Au1 C1 Cl1 Se1 in Cmcm, -1.5% (010) biaxial strain / TASK / calculated smallest direct gap: 2.856 eV
Lu1 Nb1 Se4 in C2/c / HSE06 / calculated smallest direct gap: 0.677 eV
Ba1 Br6 La1 Na1 in P3, +1% equibiaxial strain in (0001), other strain components zero / M08-HX / calculated smallest direct gap: 7.097 eV
double perovskite Ba2MgUO6, +3% equibiaxial strain in (111), other strain components zero / HSE06 / calculated smallest direct gap: 3.892 eV
Cd4 O5 Sr1 in C2/m, cell parameters taken from SrCa4O5 / PBEsol / calculated smallest direct gap: 0.231 eV
C18H10I2N2 in P21/c / HISS / calculated smallest direct gap: 3.201 eV / orientationally averaged effective hole mass (harmonic average): 2.287 m₀
Br6 Cs2 Te1 in Fm-3m, cell parameters taken from Cs2TeI6 / MS-PBEl / calculated smallest direct gap: 2.767 eV
H12 N3 O1 P1 Sn6 in R3m / HSE06+D3 / calculated smallest direct gap: 3.346 eV